Simulation summary

Compound	Symmetry	System	Functional	Remark	net spin moment [μB per atom]
KFeSe2	C2/c	+1% biaxial strain in the (001) plane	PBEsol	-	0.00
tetragonal Ba2FeNbO6 (barium ferroniobate)	P4/mmm, No. 123	biaxial ε_∥ = -3%, (001) plane	PBE	not the ground state	0.41
orthorhombic Co5Fe6WY	Imm2, No. 44	-	PBE	-	1.38
orthorhombic Ga5Mn2Tl4Y3	Immm, No. 71	-	PBE	-	0.00
orthorhombic CoNiPdRu	Pmmm, No. 47	-	WC	-	0.92
tetragonal Al2IrTi	I4/mmm, No. 139	-	r2SCAN+rVV10	-	0.34
trigonal CrPb2Se2Te	P3m1, No. 156	-	r²SCAN	-	0.55
hexagonal CrN2W	P-6m2, No. 187	biaxial ε_∥ = -1.5%, (0001) plane	PBE	-	0.00